First-principles data

compound	symmetry	theory	result
LaFe<sub>2</sub>O<sub>6</sub>	P-31m	DFT (r2SCAN)	largest atom-resolved magnetic moment 2.39 μB; J<sub>s</sub> 0.11 T; ferromagnetic stabilization energy relative to the lowest competing magnetic order -46 meV per magnetic atom
LuFe<sub>6</sub>Ge<sub>6</sub>	P6/mmm	DFT-PBE	magnetization M 0.0 μ_B/atom
Ti<sub>2</sub>RuO<sub>6</sub>	P4<sub>2</sub>/mnm	r²SCAN+U	largest atom-resolved magnetic moment 1.11 μB; J<sub>s</sub> 0.00 T; ferromagnetic stabilization energy relative to the lowest competing magnetic order -13 meV per magnetic atom
manganese phosphorus triselenide	R-3	r²SCAN+rVV10	calculated density 4.58 g/cm³; energy above the convex hull of competing phases -78 meV/atom; cohesive energy 3.53 eV/atom